First-principles data

1. TiCpCl3 adsorbed on Si-terminated C54-TiSi2(111) precovered with 8.8 Si per nm², slab area 1.82 × 10⁻¹⁴ cm² per cell: optB88-vdW//rev-vdW-DF2 (remark: the same calculation in rev-vdW-DF2 missed its lab check on clean surfaces; the search may have missed a lower arrangement of the layer; the clean surface's cell may differ in width) shift in adsorption energy vs. the clean surface (positive if weaker) -0.10 eV
2. CH3OH on the methylcyclopentadienyl-modified Ir(111) slab (initial MeCp surface density 1.9 per nm²), slab area 1.61 × 10⁻¹⁴ cm² per cell: optB88-vdW//rev-vdW-DF2 (remark: the same calculation in rev-vdW-DF2 missed its lab check on clean surfaces; the clean surface's cell may differ in width; it binds differently on the clean surface) shift in adsorption energy vs. the clean surface (positive if weaker) 0.11 eV
3. RhCl(CO)2/RhAl(110) adsorption system (Al/Rh-terminated, 3.0 CH3CH(CH2)CH3/nm² preadsorbed), slab area 1.01 × 10⁻¹⁴ cm² per cell: rev-vdW-DF2 (remark: this method missed its lab check on clean surfaces; an adsorbed state may be short-lived; it may split as it lands) shift in adsorption energy vs. the clean surface (positive if weaker) 0.17 eV
4. HCHO on the methylcyclopentadienyl-modified Ru(0001) slab (initial MeCp surface density 1.9 per nm²), slab area 1.59 × 10⁻¹⁴ cm² per cell: optB88-vdW//rev-vdW-DF2 (remark: the same calculation in rev-vdW-DF2 missed its lab check on clean surfaces; the clean surface's cell may differ in width) shift in adsorption energy vs. the clean surface (positive if weaker) 0.02 eV
5. CHOH adsorbed on Rh(111) precovered with 1.9 (EtCp) per nm², 1.57 nm² cell: optB88-vdW//rev-vdW-DF2 (remark: the same calculation in rev-vdW-DF2 missed its lab check on clean surfaces; the clean surface's cell may differ in width) shift in adsorption energy vs. the clean surface (positive if weaker) 0.05 eV
6. MoH2Cp2 adsorbed on Si-terminated tetragonal MoSi2(112) precovered with 3.0 (Cp) per nm², slab area 1.65 × 10⁻¹⁴ cm² per cell: optB88-vdW//rev-vdW-DF2 (remark: the same calculation in rev-vdW-DF2 missed its lab check on clean surfaces; an adsorbed state may be short-lived; the search may have missed a lower arrangement of the layer; it binds differently on the clean surface) shift in adsorption energy vs. the clean surface (positive if weaker) 0.23 eV
7. MoO2(acac)2 adsorbed on Mo(321) precovered with 1.2 acac per nm², 1.67 nm² cell, acac: acetylacetonate: RPBE//rev-vdW-DF2 (remark: the same calculation in rev-vdW-DF2 missed its lab check on clean surfaces; an adsorbed state may be short-lived) shift in adsorption energy vs. the clean surface (positive if weaker) 1.30 eV
8. AlI3/CoAl(110) adsorption system (Al/Co-terminated, 6.6 CO/nm² preadsorbed), slab area 0.91 × 10⁻¹⁴ cm² per cell: RPBE//rev-vdW-DF2 (remark: the same calculation in rev-vdW-DF2 missed its lab check on clean surfaces; an adsorbate has partly split; it may split as it lands; a ligand has nearly left the adsorbed molecule; it binds differently on the clean surface) shift in adsorption energy vs. the clean surface (positive if weaker) 2.30 eV
9. AlCl3 adsorbed on Al/Ni-terminated NiAl(110) precovered with 1.2 iPr-amd per nm², 1.64 nm² cell, iPr-amd: N,N'-diisopropylacetamidinate: RPBE//rev-vdW-DF2 (remark: the same calculation in rev-vdW-DF2 missed its lab check on clean surfaces; the clean surface's cell may differ in width) shift in adsorption energy vs. the clean surface (positive if weaker) 1.11 eV
10. Si2Cl6* on Ni–Si-terminated NiSi(111) with 1.9 preadsorbed Cp groups per nm², slab area 1.54 × 10⁻¹⁴ cm² per cell: optB88-vdW//rev-vdW-DF2 (remark: the same calculation in rev-vdW-DF2 missed its lab check on clean surfaces; the clean surface's cell may differ in width) shift in adsorption energy vs. the clean surface (positive if weaker) -0.25 eV
11. AlH(CH3)2/Al3Sc(111) adsorption system (Al/Sc-terminated, 4.3 N(CH3)2/nm² preadsorbed), slab area 1.16 × 10⁻¹⁴ cm² per cell: optB88-vdW//rev-vdW-DF2 (remark: the same calculation in rev-vdW-DF2 missed its lab check on clean surfaces; an adsorbed state may be short-lived; it binds differently on the clean surface) shift in adsorption energy vs. the clean surface (positive if weaker) -0.10 eV